Calculated properties

Task: estimate the HSE06-D3(BJ)//r2SCAN+rVV10 with a CCSD(T) cluster correction result for the etch step (*Si)3Si(OH) + HF(g) + HF(g) → (*Si)2SiF(OH) + *SiH + HF(g) (HF breaking the Si-Si back bond, with a second HF as the proton's relay) on Si(111), with one OH on each top Si atom (1.15 nm² cell) (remark: not checked against measurements; a better way to the gas may need less).
Answer: energy required to desorb the volatile reaction product 0.40 eV

Task: estimate the HSE06-D3(BJ)//r2SCAN+rVV10 with a ωB97M-V cluster correction result for the reaction O-AlEt2* + H2 → O-AlHEt* + C2H6 (co-reactant's ligand exchange; following O-H* + AlEt3 → O-AlEt2* + C2H6; the grafted Al is bonded to one O and one OH of the surface) on α-cristobalite SiO2(101) with 4.9 single silanols per nm² (1.63 nm² cell) (remark: not checked against measurements; includes a rearrangement after desorption).
Answer: energy cost of releasing the product molecule from the surface into the gas phase -0.34 eV